Computed values

Substitutional P on the Se site (site 1 of 4) in trigonal ordered In0.75Ga0.25Se (space group P3m1) (1 out of 16) was studied in PBE+D3(BJ) (remark: doubtful: the moment doesn't fit the electron count, so bands are partly filled on this k-mesh), where its net μ_spin per cell equals 0.555 μ_B and its largest on-site spin moment equals 0.062 μ_B.
Substitutional As on the S site (site 2 of 4) in trigonal ordered In0.25Ga0.75S (space group P3m1) (1 out of 16) was studied in r²SCAN+rVV10 (remark: doubtful: the moment doesn't fit the electron count, so bands are partly filled on this k-mesh), where its net μ_spin per cell equals 0.803 μ_B and its largest on-site spin moment equals 0.136 μ_B.
Substitutional As on the C site (next to 1 Hf and 3 Si) in rhombohedral HfSiC2 (space group R3m) (1 out of 14) was studied in r²SCAN+rVV10 (remark: doubtful), where its net μ_spin per cell equals 0.987 μ_B.
Bi substituting for Ge in MgGeN2 (space group P3m1) (under -0.5% of biaxial strain in the (0001) plane (on the ordered crystal's own axes), 1 in 9) was studied in GGA-PBE (remark: doubtful: the moment doesn't fit the electron count, so bands are partly filled on this k-mesh), where its net μ_spin per cell equals 0.794 μ_B and its largest on-site spin moment equals 0.131 μ_B.